First-principles data

1. 4H-niobium diselenide, silicon-for-selenium substitution (site 4 of 4), 12.5% Si doping: r2SCAN+D3(BJ) (remark: doubtful) volume change per atom -3.646 %
2. pyrite-type palladium pernitride, vanadium-for-palladium substitution, substitution level 1/16: r2SCAN (remark: doubtful) volume change per atom -1.776 %
3. MoRuCoAl9 (space group R3), Ni substituting for Co, 1 in 4: r2SCAN (remark: doubtful: the cells may differ in a second way, such as a distortion that only some of them made, so their differences needn't come from the stated change) volume change per atom 0.340 %
4. BN (boron nitride) (space group P6̄m2), gold-for-boron substitution (site 1 of 2), 12.5% Au doping: r2SCAN+rVV10 (remark: doubtful) volume change per atom 8.647 %
5. La3LuO6 (space group Pm), S substituting for O (site 1 of 6), 1 in 18: HSE06 (remark: doubtful: two programs disagree under PBEsol) volume change per atom 6.214 %
6. Zn₂Mo₃O₈ (space group P6₃mc), silicon-for-oxygen substitution (next to 2 Mo and 1 Zn), substitution level 1/16: r2SCAN (remark: doubtful: the reference from which the result counts may be unsound) volume change per atom -0.634 %
7. Hf₂Zr₂VN₅ (space group R3̄m), boron-for-nitrogen substitution (next to 3 Hf and 3 Zr), substitution level 1/20: r2SCAN (remark: doubtful) volume change per atom 2.556 %
8. CoPd (space group P6̄m2), nickel-for-palladium substitution (site 1 of 2), 25% Ni doping: PBEsol (remark: doubtful) volume change per atom -4.239 %
9. FeB (space group Cmcm), Sb substituting for Fe, 1 in 12: r2SCAN (remark: doubtful: two programs disagree under PBEsol) volume change per atom 5.098 %
10. IrBi2O6 (space group Pc), Sn substituting for Bi (site 2 of 2), 12.5% Sn: r2SCAN (remark: doubtful: the cells may differ in a second way, such as a distortion that only some of them made, so their differences needn't come from the stated change) volume change per atom -2.091 %
11. Al₇PAs₆ (space group Cm), germanium-for-arsenic substitution (site 6 of 6), substitution level 1/18: r2SCAN volume change per atom 0.304 %
12. TiCoGe (space group P31m), molybdenum-for-germanium substitution (next to 3 Co and 6 Ti), substitution level 1/9: r2SCAN (remark: doubtful: the reference from which the result counts may be unsound) volume change per atom 0.506 %